Calculated properties

Compound; Case; Theory; Remark; Binding energy Eb of the zirconium 3d5/2 level with respect to the vacuum level of the surface without adsorbates (calibrated to one measured line) [eV]
clean m-ZrO₂(1̄11); "surface Zr atom (bonded to 6 O, and to O of the adsorbate; 1.4 Å below the adsorbate-free surface's top heavy atom; one of 3 alike) beside intact adsorbed W(CO)6, 0.75 nm⁻² coverage"; PBEsol ΔSCF on r2SCAN+rVV10 geometries; "its lab check passed, but had no case like this; its calibration, in a metal, may not carry over; less sure, as electrons probably drifted into a level that the hole pulls down; less sure for a transition metal in a compound"; 186.43